Computed values

Formula & Space group & Case & Method & net spin moment [Bohr magnetons per atom] \\
\hline
(11-20)-oriented CrWCN surface & P3m1, trigonal & 4.2 Å thick film & HSE06 & 0.53 \\
Fe12Ir2AlSn & P2/m, monoclinic & - & r2SCAN & 2.17 \\
Rh3Ni & Pm-3m, cubic & - & LDA & 0.40 \\
CoPd2Al3 & P4/mmm, tetragonal & - & r2SCAN & 0.09 \\
SrMnRhGe2 & - & (100) thin film, ~8 Å thick, outermost Mn replaced by Ti & r2SCAN & 0.47 \\
(11-20)-oriented Cr4AlGeC2 surface & P-6m2, hexagonal & 4.3 Å thick film & PBEsol & 0.30 \\
Sc4MnCu3 & Pmmm, orthorhombic & - & N12 & 0.27 \\
Ti2Co & - & (001) thin film, approximately 10 Å thick, {100} in cubic notation, with niobium replacing the outermost titanium & HSE12s & 0.92 \\